We ran r2SCAN on a (11-1) slab of BiInS2 [P2_1/m] and found that its ionization potential is 5.10 eV.

We ran r2SCAN on BaSnSb2 [I4/mcm] and found that its shear modulus is 19 GPa and its Young's modulus is 49 GPa.

We ran DD-r2SCANH on Mg(ClO4)2·2H2O [C2/m] and found that its calculated band gap is 10.97 eV.

When TiTa14W [Cmmm] is calculated with PBEsol, the net magnetic moment is 0.00 μB per atom.